Simulation summary

With MACE-MPA-0 (machine-learned potential), we obtain for La2Y2In2O (I4/mmm) a GH of 30.66 GPa, an E_Hill of 77.13 GPa, a C11 of 100.9 GPa, a C12 of 36.34 GPa, a C13 of 28.96 GPa and a C33 of 89.11 GPa.
With HSE06+D3, we obtain for C6H18Si2S (C2/c) a calculated minimum direct energy gap of 6.001 eV.